r2SCAN meta-GGA run on Pt4CuZn5 (P4/mmm, tetragonal) finished: interband ε2 (3 eV) = 8.7, interband ε2 (5 eV) = 7.2
r2SCAN meta-GGA run on Ba5SrZn6 (Cmmm) finished: interband ε2 (0.5 eV) = 43, interband ε2 (0.75 eV) = 32, interband ε2 (1 eV) = 27, interband ε2 (1.25 eV) = 17, interband ε2 (1.5 eV) = 11, interband ε2 (2 eV) = 13
r2SCAN meta-GGA run on Pr2Rh3Ge (R-3m, rhombohedral) finished: elastic constant (C11) = 217 GPa, elastic constant (C12) = 73.4 GPa, elastic constant (C13) = 100 GPa, elastic constant (C33) = 256 GPa, elastic constant (C44) = 20.4 GPa, elastic constant (C14) = -0.2 GPa
r²SCAN+U run on MgV5O10 (P1, triclinic) finished: elastic constant (C11) = 220 GPa, elastic constant (C12) = 87.8 GPa, elastic constant (C13) = 90.2 GPa, elastic constant (C22) = 263 GPa, elastic constant (C23) = 144 GPa, elastic constant (C33) = 293 GPa
r²SCAN+rVV10 run on C13H15ClMoO3 (P-1, triclinic) finished: calculated band gap = 2.48 eV
r2SCAN meta-GGA run on Ni5ZnAl4 (P4/mmm, tetragonal) finished: states at the Fermi level = 0.42 per eV per atom
r²SCAN+rVV10 run on LaEuBr4 (C2/c, monoclinic) finished: formation energy = -2.21 eV per atom
r2SCAN meta-GGA run on LaY2In2 (P4/mbm, tetragonal) finished: states at the Fermi level = 0.86 per eV per atom